## SrAu$_2$Zn$_3$ in #12
r2SCAN meta-GGA results
imaginary part of the interband dielectric function at 0.5 eV: 106
imaginary part of the interband dielectric function at 0.75 eV: 81
imaginary part of the interband dielectric function at 1 eV: 46
imaginary part of the interband dielectric function at 1.25 eV: 33
imaginary part of the interband dielectric function at 1.5 eV: 25
imaginary part of the interband dielectric function at 2 eV: 14

## K$_2$CeTe$_3$O$_{12}$ in #166
r2SCAN meta-GGA results
nearest-neighbour Te–O distance: 1.87 Å
nearest-neighbour Ce–O distance: 2.22 Å
nearest-neighbour K–O distance: 3.02 Å

## BaNi4Ga6 in P-6m2
r2SCAN meta-GGA results
average partial charge on barium by Bader partitioning: 1.15 e
average partial charge on nickel by Bader partitioning: -0.49 e
average partial charge on gallium by Bader partitioning: 0.13 e

## PdCu$_5$Zn$_2$ in #55
r2SCAN meta-GGA results
Cu–Cu nearest-neighbor distance: 2.54 Å
nearest-neighbour Cu–Zn distance: 2.54 Å
nearest-neighbour Pd–Zn distance: 2.58 Å

## Ti$_4$Ir$_3$Cu in #69
r2SCAN meta-GGA results
real part ε$_1$ of the complex permittivity for 633 nm light: 1.5
imaginary part of the relative permittivity at 633 nm: 18

## GeS in #156
r2SCAN+rVV10 results
energy above the ground-state hull: 86 meV atom⁻¹
cohesive energy (E$_{coh}$): 3.78 eV per atom
crystal density: 3.66 g/cm3
observed: GeS (Pnma): cohesive energy = 715 kJ/mol (heats of formation); GeS (amorphous): density = 3.31 g/cm³ (freshly precipitated powder)

## LaCu$_2$Al$_4$Si in #25
r2SCAN meta-GGA results
V$_{zz}$ at the La nucleus: 9.50 ×10²¹ V/m²
asymmetry parameter of the electric field gradient at La: 0.40
La quadrupolar coupling magnitude: 47.3 MHz
La NQR frequency ν$_{NQR}$ (highest line): 9.98 MHz
V$_{zz}$ at the Si nucleus: -1.40 ×10²¹ V/m²
asymmetry parameter of the electric field gradient at Si: 0.78

## Sc2Pt9Bi in P4/mmm
r2SCAN meta-GGA results
average QTAIM atomic volume of Sc: 9.1 Å³
average QTAIM atomic volume of Pt: 18.0 Å³
average QTAIM atomic volume of Bi: 16.6 Å³